LDA predicts that a Te-on-P substitution (site 1 of 2) in Ga4PAsSb2 (Cm) (sublattice concentration 1/4) has a calculated occupied-unoccupied gap of 0.000 eV. GGA-PBEsol predicts that the Cu-Rh-Al compound Cu2Rh2Al7 (C2/m) has a mean atomic volume of 14.1 Å³/atom. HSE06+D3(BJ) predicts that Bi substituting for Te (next to 1 Hg and 3 Zn) in HgZnSTe (P2) (1 in 6) has a calculated largest eigenvalue gap in the neighborhood of the Fermi level of 0.643 eV and a calculated occupied-unoccupied gap of 0.000 eV. r²SCAN predicts that the (001) surface of BaPtGa (P213) (10.2 Å film) has a WF of 2.88 eV. r2SCAN+D3(BJ)-ATM predicts that a neutral Se vacancy (next to 3 Cu and 1 Hf) in Cu2HfSe3 (P21/m) (24-atom cell, from the pure elements) has an energy of formation of 3.34 eV. optB86b-vdW predicts that an Ag-on-Ir substitution (site 3 of 3) in W-Ru-Ir compound W2Ru3Ir3 (Pm) (sublattice concentration 1/12) has a near-Fermi-level density of states (DOS, window half-width ≈ 0.4 eV) of 0.560 states/eV per atom. PET-OMat-S (machine-learned potential) predicts that a neutral Bi vacancy in Sc2Cu2Bi (P4/mbm) (30-atom cell, from the pure elements) (remark: doubtful: it relaxed to a cell whose proportions differ from the given one's by over 8%) has an energy of formation of 1.82 eV. BEEF-vdW gives the titanium nitride Ti6N (P-31m) a formation enthalpy of -0.51 eV/atom.